| compound | symmetry | system | theory | result |
|---|---|---|---|---|
| ordered In₀.₂₅Ga₀.₅Al₀.₂₅Sb | C2 | Sn substituting for In, 1 in every 6 substituted | r2SCAN+D3(BJ)-ATM | calculated max. energy gap near EF 0.368 eV; calculated highest occupied to lowest unoccupied eigenvalue gap 0.000 eV |
| MgIn₂Ga₂ | P4/mbm | - | r2SCAN | a-axis length 7.232 Å; unit-cell parameter c 4.220 Å |